First-principles data

crystal	symmetry	case	functional	remark	surface energy [J/m2]
TiPd₂Au₄	C2/m	(100) slab, 4.5 Å thick film	DFT (PBEsol)	-	1.60
LaS2	Pnma	(100) surface, 4.0 Å film	DFT (PBEsol)	-	0.52
CaBi	P4/mmm	(110) surface, 10.5 Å film	PET-MAD-S 1.6 (machine-learned potential)	-	0.46
CuIn2AsS2	I-4m2	(100) surface, 8.1 Å film	r2SCAN meta-GGA	-	0.51
ScFe₄As₂	P4₂/mnm	(100) slab, 10.4 Å thick film	HSE06 hybrid DFT	doubtful: it includes the strain energy of another functional's geometry	1.22
K₂VBr₆	Fm-3m	(111) slab, 17.6 Å thick film	r2SCAN+D3(BJ)-ATM	-	0.12
SrCa₂Ir	Cmcm	(001) slab, 13.8 Å thick film	HSE06 hybrid DFT	doubtful: it includes the strain energy of another functional's geometry	0.45
Ru3Ir3Co	R3m	(11-20) surface, 5.3 Å film	DFT (PBEsol)	-	3.29
Sr₂Au₃Ag	Cm	(010) slab, 7.1 Å thick film	HSE06 hybrid DFT	doubtful: it includes the strain energy of another functional's geometry	0.74
TiIrGe	P-6m2	(11-20) slab, 6.4 Å thick film	optB88-vdW	doubtful: it includes the strain energy of another functional's geometry	2.00
ScPdP	Pnma	(001) slab, 3.7 Å thick film	DFT-LDA	doubtful: it includes the strain energy of another functional's geometry	2.01
MgPt2Al	P4/mmm	(110) surface, 4.1 Å film	HSE12s+SOC	doubtful: it includes the strain energy of another functional's geometry	1.64
Mg₂CuAl	P4mm	(110) slab, 8.5 Å thick film	DFT (PBEsol)	-	0.93
Pd2AuCu2	C2/m	(001) surface, 12.9 Å film	EAM (force field)	-	1.78
Ge₂Si₂C	Cm	(010) slab, 3.6 Å thick film	MACE-MPA-0 (machine-learned potential)	-	0.73
SrCa₂Zn₃	P4/mmm	(110) slab, 7.8 Å thick film	r2SCAN+rVV10	-	0.82